| Formula | Case | Theory | Remark | E_TS − E(gas-phase reactant) [eV] |
|---|---|---|---|---|
| the reaction H2O* → OH* + H* on Mo(321) precovered with 2.4 (Cp) per nm² | 1.67 nm² cell | optB88-vdW//rev-vdW-DF2 | the same calculation in rev-vdW-DF2 missed its lab check on clean surfaces' barriers; the layer has a lower arrangement that the search missed; any barrier to entering the layer is left out | -0.21 |